Simulation summary

Q: What does MACE-MPA-0 (machine-learned potential) give for MgHgZn<sub>2</sub>S<sub>4</sub> [P3m1]?
A: The elastic modulus C<sub>44</sub> is 17.08 GPa, the Poisson's ratio (Voigt–Reuss–Hill average) is 0.336, the v<sub>L</sub> (polycrystal) is 4.422 km s⁻¹, the shear sound speed (polycrystalline) is 2.195 km s⁻¹ and the Debye temperature derived from elastic moduli is 259.4 K.

Q: What does MACE-MPA-0 (machine-learned potential) give for AuCr<sub>2</sub>CoO<sub>4</sub> [C2/m] (remark: without LO-TO splitting)?
A: The maximum zone-center phonon frequency (no LO-TO splitting) is 603 cm-1.

Q: What does SevenNet-l3i5 (machine-learned potential) give for SnGe4 [I-4m2] (+0.75% shear strain between [100] and [001])?
A: The strain-induced change in total energy is 0.094 meV atom⁻¹ and the shear stress σ<sub>s</sub> is 0.155 GPa.

Q: What does SevenNet-0 (machine-learned potential) give for TiTaO<sub>4</sub> [I-4m2]?
A: The V/N is 12.6 Å³/atom.

Q: What does GGA-PBE give for BaTiS<sub>3</sub> [P4mm]?
A: The ΔH<sub>f</sub> is -1.63 eV/atom.

Q: What does MACE-MPA-0+D3(BJ) (machine-learned potential) give for Bi<sub>2</sub>Sb<sub>2</sub>SeTe<sub>5</sub> [R3m]?
A: The ΔH<sub>f</sub> is -0.23 eV/atom.

Task: estimate the PET-MAD-S 1.6 (machine-learned potential) result for Ir<sub>2</sub>N [P6<sub>3</sub>/mmc].
Answer: lowest q = 0 optical phonon frequency ν<sub>opt</sub> (minus sign if imaginary) -52.81 cm-1

Q: What does rev-vdW-DF2 give for ordered W<sub>0.25</sub>Mo<sub>0.75</sub>O<sub>3</sub> [Pm]?
A: The ΔH<sub>f</sub> is -2.11 eV/atom.